DFT results

La6Pd13Zn4 intermetallic (space group Im-3m), Si as a dilute alloying solute | r2SCAN (remark: it replaces Zn; with a chemical potential of -0.63 eV for the replaced atom) | solution energy E_sol (elemental solute reference): -0.83 eV
magnesium mercury sulfide MgHgS2 (space group P3m1), S(Hg) center, in the growth that favours it most | r²SCAN with HSE06 band edges (remark: further charges may be stable) | defect formation energy of the +3 charge state for E_F at the valence band edge: 0.69 eV | defect formation energy of the +2 charge state for E_F at the valence band edge: 0.33 eV | defect formation energy of the +1 charge state for E_F at the valence band edge: 0.93 eV | defect formation energy of the 0 charge state for E_F at the valence band edge: 1.85 eV | defect formation energy of the -1 charge state for E_F at the valence band edge: 3.37 eV | defect formation energy of the -2 charge state for E_F at the valence band edge: 4.72 eV